Crystal, Space group, Case, Theory, Remark, Result
YNi2P2, I4/mmm, r²SCAN geometry, r²SCAN+SOC, -, areal ballistic conductance for transport normal to the (001) plane 0.513 ×10¹⁵ S/m²; areal ballistic conductance for transport normal to the (100) plane 0.445 ×10¹⁵ S/m²; areal ballistic conductance for transport normal to the (110) plane 0.438 ×10¹⁵ S/m²; areal ballistic conductance for transport normal to the (101) plane 0.469 ×10¹⁵ S/m²; areal ballistic conductance for transport normal to the (111) plane 0.452 ×10¹⁵ S/m²
methylated amorphous SiO2 with 2.8 × 10¹⁴ Si-CH3/cm² and 1.4 × 10¹⁴ OH/cm² (SiOCH model), -, "reaction Ru(acac)2(CO)2 → Ru(acac)2(CO)* + CO (Ru(acac)2(CO)2 = bis(acetylacetonato)dicarbonylruthenium) at a full inhibitor layer of (dimethylamino)trimethylsilane (bound by SiMe3(NMe2) + H* → SiC3H9* + C2H7N; 0.7 per nm²), 1.45 nm² surface unit cell, gas-phase pressure of 10 Pa", transition-state theory on rev-vdW-DF2//r²SCAN+rVV10, not checked against measurements; one patch of a glass that a learned potential made; the slab may have a lower form; with estimated vibrations, "log10 k_fwd (k_fwd in s⁻¹, adsorbed reactant) at 250 °C -9.8"